Simulation summary

When a tin-for-sulfur substitution (SnS) in ordered ZnSe0.25S0.75 (P-43m) (ordered phase of the alloy) is calculated with DFT-HSE06, the distance from the Sn atom to its nearest neighbour, Zn (charge 0) is 2.59 Å, the displacement of the Sn atom from the lattice site (charge 0) is 0.01 Å, the distance from the Sn atom to its nearest neighbour, Zn (charge -1) is 2.50 Å, the displacement of the Sn atom from the lattice site (charge -1) is 0.03 Å, the distance from the Sn atom to its nearest neighbour, Zn (charge -2) is 2.45 Å and the displacement of the Sn atom from the lattice site (charge -2) is 0.02 Å.